Simulation summary

CGe<sub>2</sub>Pb<sub>4</sub>Si (space group #121); PET-MAD-S 1.6 (machine-learned potential); bulk modulus K: 52 GPa
CsRbV<sub>2</sub>P<sub>4</sub> (space group #216); PET-MAD-S 1.6 (machine-learned potential); bulk modulus K: 48 GPa
AgCuSn (space group #44); PBEsol; bulk modulus K: 98 GPa
SnSiC (space group #44); PET-OMat-S (machine-learned potential); bulk modulus K: 100 GPa
Li2LaInO4 (space group I-42m); MACE-MPA-0 (machine-learned potential); bulk modulus K: 84 GPa
Ca<sub>4</sub>Ir<sub>2</sub>Pt<sub>2</sub>C<sub>3</sub>N (space group #69); PBEsol; bulk modulus K: 102 GPa
Y<sub>2</sub>GeBr<sub>2</sub> (space group #166); PET-OMat-S+D3(BJ) (machine-learned potential); bulk modulus K: 27 GPa
AlVO<sub>4</sub> (aluminum orthovanadate) (space group #63); SevenNet-0+D3(BJ) (machine-learned potential); bulk modulus K: 101 GPa
HfNb<sub>3</sub>C<sub>2</sub>N<sub>2</sub> (space group #156); PBEsol; bulk modulus K: 287 GPa
Zr<sub>5</sub>Hg (space group #123); HSE06; bulk modulus K: 95 GPa
CrRh (space group #123); PBEsol; bulk modulus K: 292 GPa
SrRhGa (space group #129); LDA; bulk modulus K: 51 GPa
Rb<sub>2</sub>SrMgBi<sub>2</sub> (space group #115); PBEsol; bulk modulus K: 18 GPa
VPt<sub>5</sub> (space group #65); PET-OMat-S (machine-learned potential); bulk modulus K: 234 GPa
Nb<sub>4</sub>W<sub>3</sub>Al (space group #47); MACE-MPA-0 (machine-learned potential); bulk modulus K: 225 GPa
Na3VS3Se (space group R3m); PBEsol; bulk modulus K: 9 GPa
NiCu<sub>3</sub>Ag (space group #8); PBEsol; bulk modulus K: 166 GPa
YGa<sub>2</sub>Ge<sub>2</sub> (space group #164); PBEsol; bulk modulus K: 73 GPa
RbK2ReO4 (space group I-4, tetragonal); PBEsol; bulk modulus K: 32 GPa
Ti<sub>4</sub>Si<sub>2</sub>CN (space group #164); HSE06; bulk modulus K: 193 GPa
BaZnBiBr (space group R-3m); PET-OMAD-S (machine-learned potential); bulk modulus K: 26 GPa
TiRh<sub>2</sub>Sn (space group #139); r2SCAN; bulk modulus K: 202 GPa
ScCo<sub>2</sub>In (space group #225); PBEsol; bulk modulus K: 150 GPa
Ge<sub>3</sub>SeTe<sub>2</sub> (space group #156); LDA; bulk modulus K: 48 GPa